First-principles data

Within r²SCAN+rVV10, CdTe(110)/TiO$_{2}$(110) [P4$_{2}$/mnm] is found to have a separation work of 0.591 J m-2, a minimum distance across the interface d$_{min}$ of 2.35 angstrom and an interface dipole potential step ΔV of -0.185 eV.
Within r²SCAN+rVV10, YMg(110)/InGaZnO$_{4}$(11$\bar{2}$0) (remark: this method failed a lab check: work of separation) is found to have a separation work of 2.89 J m-2.
Within r²SCAN+rVV10, Mo(111)/SrMoO$_{4}$(001) (remark: this method failed a lab check: work of separation) is found to have a separation work of 1.68 J m-2.
Mo$_{5}$Ge$_{3}$(110)/SrSn(010) was studied in r²SCAN+rVV10, where its separation work equals 1.58 J m-2, its minimum distance across the interface d$_{min}$ equals 2.83 angstrom and its contact potential difference (CPD) equals 2.35 eV.